DFT results

We ran HSE06-D3(BJ)//r²SCAN+rVV10 on the reaction H* + H* → H2(g) (recombinative desorption) at two neighbouring top atoms (C-H and C-H) on H-covered diamond(111) (in-plane supercell area of 0.88 nm²) (remark: its k-points omit Γ, so the gap may be too wide) and found that its calculated thin-slab band gap including surface states before the reaction is 3.76 eV, its E_HOMO (slab, vs. vacuum, before reaction) is -4.42 eV, its slab LUMO energy relative to vacuum before the reaction step is -0.66 eV, its calculated electronic gap of the thin slab model with its surface states in the TS structure is 2.97 eV, its calculated thin-slab band gap with surface states for the product surface after any gaseous product has desorbed is 2.77 eV and its energy of the slab's highest occupied state with respect to vacuum after reaction and desorption of any gaseous byproduct is -4.35 eV.
We ran DFT (PBEsol) on monoclinic P21/c ZrO2 with 3.12% cation-site Be doping and 1.56% of O sites vacant for charge compensation (fully relaxed, single Zr31BeO63 SQS) and found that its mean static k value at fixed strain is 20.2, its minimum principal value of the static relative permittivity tensor at fixed strain is 16.7, its intermediate principal value of the clamped static dielectric tensor is 21.3 and its largest principal static dielectric constant at fixed strain is 22.5.
When an In atom (neighbours O at 2.06, 2.07, 2.13, 2.20 and 2.40 Å; nearest metal Ga at 3.14 Å; 5.38 Å from the defect) at an O vacancy holding one H (charge 0; as H on metal; the missing O was bonded to 1 In, 1 Ga and 2 Zn; nearest metals Ga at 1.9 Å, Zn at 2.0 Å, In at 2.2 Å, Zn at 2.7 Å and Ga at 3.5 Å) in low-density amorphous InGaZnO4 (5.53 g/cm³) is calculated with HSE06 on r²SCAN geometries (remark: not checked against measurements; a learned potential made the glass; it may ionize in a larger cell; this method's Ga and In couplings were 30 to 70% too small in two measured radicals; the isotropic part lacks core polarization; this form is never the stable one in HSE06), the isotropic hyperfine parameter a for In-115 is 158 MHz, the ¹¹⁵In hyperfine coupling tensor principal component (smallest in magnitude) is 156 MHz, the ¹¹⁵In hyperfine coupling tensor principal component (intermediate in magnitude) is 156 MHz and the ¹¹⁵In hyperfine interaction along the principal axis of strongest coupling is 162 MHz.
When an O atom (bonded to 3 Ga; 3.13 Å from the defect) at interstitial H (charge -1; as a hydroxyl; nearest metals Ga at 2.3 Å, Ga at 2.5 Å, Ga at 2.6 Å, Ga at 2.9 Å and Ga at 3.2 Å) in amorphous Ga2O3 (a-Ga2O3) is calculated with HSE06 on r²SCAN geometries (remark: such values missed their lab check; a learned potential made the glass; metals trap two of the electrons, and in HSE06 such forms are almost never as stable as charge +1; includes a lasting rearrangement of the glass), the ¹⁷O QCC (C_Q) is 6.52 MHz.
When the gas-phase dissociative ionization e⁻ + MoCp2Me → MoCp2⁺ + CH3 + 2 e⁻ is calculated with r²SCAN-D4//ωB97X-D3(BJ) (remark: not checked against measurements), the minimum energy thermochemically required for the reaction at 0 K is 7.51 eV.
We ran r2SCAN meta-GGA on an In atom (bonded to 5 O; to 6 O without the defect; 3.65 Å from the defect) at interstitial H (charge +1; as a hydroxyl; nearest metals Zn at 2.2 Å, Zn at 2.6 Å, In at 2.6 Å, In at 2.7 Å and In at 2.8 Å) in amorphous indium gallium zinc oxide with an atomic ratio of In:Ga:Zn = 4:2:3 (remark: not checked against measurements; a learned potential made the glass; without the cell's charged background, about 0.2 eV higher per unit of positive charge; with the core hole its sign may differ) and found that its initial-state In 1s core-level shift (CLS) from the mean In binding energy in the defect-free film is 0.38 eV and its initial-state contribution to the In 1s binding energy shift, referenced to the same atom with no defect present is 0.15 eV.
We ran ωB97X-D3(BJ) on gaseous InMe2(CH2SiMe3)⁺ (doublet, cation of: dimethyl(trimethylsilylmethyl)indium) and found that its E_ZPE is 5.690 eV.
We ran HSE06 hybrid DFT on B on Si's site next to Sn on Si's site in α-quartz SiO2 (space group P3221) (charge 0, spin 1/2, about C1 symmetry, nucleus: O with 1 B at 1.50 Å and 1 Sn at 1.97 Å, with the most spin) and found that its smallest-magnitude principal value of the ¹⁷O hyperfine tensor is 26.4 MHz, its ¹⁷O HFC principal value A_ii (second largest in magnitude) is 30.5 MHz, its ¹⁷O HFC principal value A_ii (greatest in magnitude) is -230 MHz and its core-polarisation term of the isotropic ¹⁷O HFCC is 74.2 MHz.
We ran r²SCAN+rVV10//rev-vdW-DF2 on the elementary step c-(CH(O)CHCHCHCHCH)* → C6H6* + O* over Mo(110) (remark: not checked against measurements) and found that its ΔE_rxn (species adsorbed separately) is -1.95 eV.
We ran HISS on Pt incorporated on the Hf sublattice in HfZrO4 (space group Pc) (total magnetic moment 0 μB for q = -2 and 1 μB for q = -3, metastable configuration at q = -2) (remark: it has rearranged away from the named sites; one charge is never the lowest (negative U); the host also self-traps holes; such values missed their lab check) and found that its emission bandwidth at 0 K for hole capture by a center of charge -3 is 0.55 eV.
When rutile TiO2 with 1 Al for Ti and 1 F for O in 8 formula units (lowest arrangement found, (110) film at -2% biaxial strain, space group Cm, the ideal rutile cell's axes a ≤ b, single domain at 0 K and fixed strain) is calculated with r²SCAN+rVV10 with PBEsol's Born charges and ε∞ (remark: this method missed its lab check; the cell is polar, so this may be a frozen ferroelectric's response; undoped rutile TiO2 comes out much too soft), the lowest principal static dielectric constant is 34.8, the intermediate principal static dielectric constant is 48.2 and the ε_static (largest eigenvalue) is 88.4.
When Pt3Ga (space group P4/mbm) (structure optimized with r2SCAN) is calculated with r2SCAN meta-GGA, the ρλ along the a axis at constant λ is 13.6 ×10⁻¹⁶ Ω m², the product of bulk resistivity and electron mean free path for current along c, with constant mean free path is 19.7 ×10⁻¹⁶ Ω m² and the resistivity × mean free path (constant MFP, based on direction-averaged conductivity) is 15.1 ×10⁻¹⁶ Ω m².
When BH2N(C(CH3)(NCH3))(CH3)* on Ru(10-15) is calculated with rev-vdW-DF2, the longest nitrogen-carbon bond length in the adsorbate is 1.49 angstrom and the carbon–carbon bond length in the adsorbate is 1.51 angstrom.
We ran r²SCAN-D4//ωB97X-D3(BJ) on the gas-phase ligand exchange SiH3N(CH3)2 + Al(N(CH3)2)3 → SiH2(N(CH3)2)2 + AlH(N(CH3)2)2 (remark: not checked against measurements; the saddle lies below the separated products; a lower saddle may exist) and found that its enthalpy of activation at 298 K (singlet pathway, from separated reactants) is -6.6 kJ mol⁻¹.
When the gas-phase dissociation SnMe(SiH3)⁻ → SnMe⁻ + SiH3 is calculated with ωB97M-V//ωB97X-D3(BJ) (remark: not checked against measurements), the energy of dissociation at 0 K is 2.72 eV.
When the elementary step SiClI2* → SiI2* + Cl* at the Co/Si-terminated (100) surface of CoSi is calculated with rev-vdW-DF2 (remark: not checked against measurements), the ΔE_rxn (species adsorbed separately) is -0.19 eV.